| Compound | Symmetry | System | Theory | Remark | Result |
|---|---|---|---|---|---|
| HfO2 | Pca21 | N on O's site next to Sr on Hf's site, charge +1, at a 3-fold site of O, C1 symmetry, local vibrational mode: the only one | r2SCAN meta-GGA | the structure may be metastable in r2SCAN | share of the mode's kinetic energy (on the defect's N) 0.66; share of the mode's kinetic energy (on an O 1.47 Å from the defect's N) 0.20; share of the mode's kinetic energy (on an O 1.48 Å from the defect's N) 0.13 |
| diamond-cubic germanium | - | In_Ge–F_i, at the measured lattice, charge 0, C1 but nearly Cs symmetry, local vibrational mode: the highest of 2, mainly a stretch of Ge-F | r2SCAN meta-GGA | the cell may be too small | share of the mode's kinetic energy (on the defect's F) 0.89; share of the mode's kinetic energy (on a Ge 1.85 Å from the defect's F) 0.10; angle of the motion from a ⟨111⟩ direction (for the defect's F) 10 degrees |
| c-diindium trioxide | - | N_O–Si_In, charge +4, C1 symmetry, local vibrational mode: the 5th highest of 6 found about its light atoms | r2SCAN meta-GGA | the defect has a further local mode, which wasn't calculated | share of the mode's kinetic energy (on the defect's N) 0.49; share of the mode's kinetic energy (on an O 1.44 Å from the defect's N) 0.35; share of the mode's kinetic energy (on the defect's Si) 0.05; share of the mode's kinetic energy (on an O 1.49 Å from the defect's N) 0.03; share of the mode's kinetic energy (on an O 1.64 Å from the defect's Si) 0.03; angle of the motion from a ⟨100⟩ direction (for the defect's N) 16 degrees |
| CuAu-type In0.5Ga0.5As | - | Si_In–H_i, In and Ga in alternate (001) planes (the real alloy is mostly random), charge 0, Cs symmetry, local vibrational mode: the highest of 5, mainly a stretch of Si-H | r2SCAN meta-GGA | - | share of the mode's kinetic energy (on the defect's H) 0.97; share of the mode's kinetic energy (on the defect's Si) 0.03; angle of the motion from the c axis (for the defect's H) 57 degrees |
| zinc-blende gallium monophosphide | #216 | Mg_Ga–Si_Ga, charge 0, Cs symmetry, local vibrational mode: the 3rd highest of 4 found about its light atoms | r2SCAN meta-GGA | - | share of the mode's kinetic energy (on the defect's Si) 0.54; share of the mode's kinetic energy (on a P 2.30 Å from the defect's Si, the higher in share of 2 such) 0.19; share of the mode's kinetic energy (on a P 2.30 Å from the defect's Si, the lower in share of 2 such) 0.18; angle of the motion from a ⟨110⟩ direction (for the defect's Si) 1 degrees |
| alpha-gallium mononitride | - | S_N center, charge +1, C3v symmetry, local vibrational mode: the 2nd highest of 2, 2-fold degenerate, in a phonon gap | r2SCAN meta-GGA | - | share of the mode's kinetic energy (on the defect's S) 0.77; share of the mode's kinetic energy (on a Ga 2.25 Å from the defect's S, the highest in share of 3 such) 0.08; share of the mode's kinetic energy (on a Ga 2.25 Å from the defect's S, the 2nd highest in share of 3 such) 0.07; share of the mode's kinetic energy (on a Ga 2.25 Å from the defect's S, the 3rd highest in share of 3 such) 0.05 |
| ordered Hf0.5Zr0.5O2 | #7 | C_O–Y_Hf, polar orthorhombic phase, Hf and Zr in alternate (001) planes, charge +1, at a 3-fold site of O, C1 symmetry, local vibrational mode: the only one | r2SCAN meta-GGA | - | share of the mode's kinetic energy (on the defect's C) 0.79; share of the mode's kinetic energy (on an O 1.50 Å from the defect's C, the higher in share of 2 such) 0.08; share of the mode's kinetic energy (on an O 1.50 Å from the defect's C, the lower in share of 2 such) 0.08 |
| cubic Y2O3 | Ia-3 | Si on Y's site next to a vacancy of O, charge +2, C1 symmetry, local vibrational mode: the 2nd highest of 4 | r2SCAN meta-GGA | - | share of the mode's kinetic energy (on the defect's Si) 0.44; share of the mode's kinetic energy (on an O 1.68 Å from the defect's Si, the higher in share of 2 such) 0.23; share of the mode's kinetic energy (on an O 1.68 Å from the defect's Si, the lower in share of 2 such) 0.21; share of the mode's kinetic energy (on an O 1.69 Å from the defect's Si, the higher in share of 2 such) 0.04; share of the mode's kinetic energy (on an O 1.69 Å from the defect's Si, the lower in share of 2 such) 0.02; angle of the motion from a ⟨111⟩ direction (for the defect's Si) 17 degrees |
| cubic gallium monoarsenide | - | B_Ga–H_i, charge -1, C3v symmetry, local vibrational mode: the 3rd highest of 4, 2-fold degenerate | r2SCAN meta-GGA | - | share of the mode's kinetic energy (on the defect's B) 0.91; share of the mode's kinetic energy (on an As 2.14 Å from the defect's B, the highest in share of 3 such) 0.02; share of the mode's kinetic energy (on an As 2.14 Å from the defect's B, the 2nd highest in share of 3 such) 0.02; share of the mode's kinetic energy (on an As 2.14 Å from the defect's B, the 3rd highest in share of 3 such) 0.02 |
| 3C-carborundum | #216 | C_Si–Vac_Si, 3C polytype, charge -1, Cs symmetry, local vibrational mode: the highest of 3, mostly of atoms other than the defect's C, in a phonon gap | r2SCAN meta-GGA | - | share of the mode's kinetic energy (on a C 1.69 Å from the defect's C, the highest in share of 3 such) 0.29; share of the mode's kinetic energy (on a C 1.69 Å from the defect's C, the 2nd highest in share of 3 such) 0.22; share of the mode's kinetic energy (on a C 1.69 Å from the defect's C, the 3rd highest in share of 3 such) 0.10; share of the mode's kinetic energy (on the defect's C) 0.04 |
| rock-salt magnesium monoxide | - | N_O–Na_Mg, charge +4, Cs symmetry, local vibrational mode: the 2nd highest of 3 | r2SCAN meta-GGA | - | share of the mode's kinetic energy (on a Mg 2.23 Å from the defect's N) 0.02; angle of the motion from a ⟨110⟩ direction (for the defect's N) 0 degrees |
| 2H-MoS2 | P63/mmc | C on S's site, 2H polytype, at the measured lattice, charge -1, C3v symmetry, local vibrational mode: the 2nd highest of 2, mainly a stretch of Mo-C, degenerate | r2SCAN meta-GGA | - | share of the mode's kinetic energy (on the defect's C) 0.90; share of the mode's kinetic energy (on a Mo 2.04 Å from the defect's C) 0.04; angle of the motion from the c axis (for the defect's C) 42 degrees |
| zinc-blende indium monophosphide | #216 | C_P–Si_In, charge 0, C3v symmetry, local vibrational mode: the 5th highest of 6 found about its light atoms, in a phonon gap | r2SCAN meta-GGA | further local modes may be missing | share of the mode's kinetic energy (on an In 2.31 Å from the defect's C, the 2nd highest in share of 3 such) 0.03; share of the mode's kinetic energy (on an In 2.31 Å from the defect's C, the 3rd highest in share of 3 such) 0.03; angle of the motion from a ⟨111⟩ direction (for the defect's Si) 5 degrees |
| wurtzite aluminium nitride | #186 | B_Al–N_i, charge +3, Cs symmetry, local vibrational mode: the 2nd highest of 5 | r2SCAN meta-GGA | the structure may be metastable in r2SCAN | share of the mode's kinetic energy (on the defect's B) 0.66; share of the mode's kinetic energy (on an N 1.45 Å from the defect's B, the higher in share of 2 such) 0.16; share of the mode's kinetic energy (on an N 1.45 Å from the defect's B, the lower in share of 2 such) 0.16; angle of the motion from the c axis (for the defect's B) 89 degrees |
| tungstenite (tungsten(IV) sulfide) | #194 | C_S center, 2H polytype, at the measured lattice, charge -2, C3v symmetry, local vibrational mode: the highest of 3, 2-fold degenerate | r2SCAN meta-GGA | - | share of the mode's kinetic energy (on the defect's C) 0.96 |
| monoclinic zirconium(IV) oxide | #14 | N_O–Si_Zr, charge -1, at a 4-fold site of O, C1 symmetry, local vibrational mode: the 2nd highest of 3 | r2SCAN meta-GGA | may lie within the host's longitudinal optical band | share of the mode's kinetic energy (on an O 1.67 Å from the defect's Si) 0.55; share of the mode's kinetic energy (on the defect's N) 0.18; share of the mode's kinetic energy (on the defect's Si) 0.13; share of the mode's kinetic energy (on an O 1.65 Å from the defect's Si) 0.07; share of the mode's kinetic energy (on an O 1.69 Å from the defect's Si) 0.03 |